Computed values

bare rutile SnO2(110), ordered monolayer of the carboxylic acid C5H10O2 (R-COOH → RCOO* + H*, R = butyl, H* on a surface anion) | r2SCAN+rVV10 on rev-vdW-DF2 geometries (remark: not checked against measurements; sensitive to the slab's thickness; a small difference, which magnifies errors) | differential reaction energy per molecule from 2.33 to 3.11 molecules/nm² (negative = favorable) -2.2 eV
amorphous In-Ga-Zn-O (In:Ga:Zn = 5:1:3), In atom (bonded to 5 O; 3.67 Å from the defect) at an O vacancy (charge +2; the missing O was bonded to 1 In, 1 Ga and 1 Zn; nearest metals Ga at 1.8 Å, Zn at 2.1 Å, In at 2.4 Å, Zn at 3.3 Å and In at 3.4 Å) | HSE06 on r2SCAN geometries (remark: such values missed their lab check, which had only other elements; a learned potential made the glass) | nuclear quadrupole interaction constant C_Q(¹¹⁵In) -241 MHz